TiNiSi-type YPdAl was studied in r²SCAN, where its C44 equals 60.9 GPa, its C55 equals 18.4 GPa and its C66 equals 28.5 GPa.

Within r²SCAN, CsKNi(CN)4 (C2/c) is found to have an absolute value of the nuclear quadrupole coupling constant of potassium of 1.67 MHz, a frequency of the uppermost K NQR line of 0.900 MHz, a principal EFG component V_zz at the Ni site of -4.81 ×10²¹ V/m², a Ni quadrupolar asymmetry parameter η_Q of 0.09, an absolute value of the nuclear quadrupole coupling constant of nickel of 18.8 MHz and a frequency of the uppermost Ni NQR line of 9.43 MHz.

Sr2AuZn (P21/m) was studied in r²SCAN, where its Bader volume averaged over Sr sites equals 23.2 Å^3, its Bader volume averaged over Au sites equals 41.4 Å^3 and its Bader volume averaged over Zn sites equals 33.4 Å^3.

Bi2TaO5F (Pca21) was studied in r²SCAN, where its electron effective mass equals 0.56 m₀.

CaPb2P2 (P63/mmc) was studied in r2SCAN+rVV10, where its atomic volume equals 29.6 Å^3/atom.

Within r²SCAN, Ta3Nb2Pt (P4/mmm) is found to have a N(E_F) of 0.77 per eV per atom.

LaAcI5 (P21/m) was studied in r2SCAN+rVV10, where its nearest-neighbour La–I distance equals 3.29 angstrom and its nearest-neighbour Ac–I distance equals 3.30 angstrom.

Within r²SCAN, Zr2Mn5B4 (Fmmm) is found to have a largest on-site spin moment (sphere-integrated) of 3.01 μB and a min E(other magnetic orders) − min E(altermagnetic orders) of -116 meV per magnetic atom.